r²SCAN gives PbNb3S6 [P6_3/mcm] a CIELAB lightness L* of 66, a CIELAB red-green coordinate a* of 0.00, a b* of 1 and a C* of 1.
r2SCAN+rVV10 predicts that CaSnS2F [P4/nmm] has a CIELAB lightness L* of 45, a CIELAB red-green coordinate a* of 1, a b* of -1 and a C* of 1.